- GaAl₂P₂As in P3m1, no. 156, +2% uniaxial strain along [11-20]: PBEsol (remark: without LO-TO splitting) maximum zone-center phonon frequency (no LO-TO splitting) 430 cm^-1
- gamma-TeO₂: HSE06 theoretical bandgap 4.25 eV [observed: TeO2 (α, P41212): optical gap = 3.75 eV]
- TaIrSi in F-43m, no. 216: AK13 electron effective mass m* 0.27 m_0
- La₂Pd₂PSbO₂ in P4mm, no. 99: SevenNet-0 (machine-learned potential) (remark: doubtful: it relaxed to a cell whose proportions differ from the given one's by over 8%) mean atomic volume 19.8 Å³/atom